First-principles data

| compound | space group | functional | result |
|---|---|---|---|
| AgZn2GaS4 | I-42m | r2SCAN | density 4.419 g/cm³; mean distance to the nearest neighbour 2.328 Å; lattice constant a 5.553 Å; lattice constant c 10.64 Å; mean distance from the Zn site to its 4 nearest neighbours 2.348 Å |
| NbRuPdCu | Pmmm | PBEsol | density 10.78 g/cm³; mean distance to the nearest neighbour 2.602 Å; lattice constant a 3.583 Å; lattice constant b 3.773 Å; lattice constant c 4.148 Å; mean distance from the Pd site to its 12 nearest neighbours 2.715 Å |
| ZrPd3 | Pm-3m | r2SCAN | density 10.66 g/cm³; mean distance to the nearest neighbour 2.827 Å; lattice constant a 3.998 Å; mean distance from the Pd site to its 12 nearest neighbours 2.827 Å |
| CsRbOsO2F4 | Cm | r2SCAN | density 5.376 g/cm³; mean distance to the nearest neighbour 2.139 Å; lattice constant a 10.42 Å; lattice constant b 6.255 Å; lattice constant c 4.895 Å; β of the conventional cell 90.64 ° |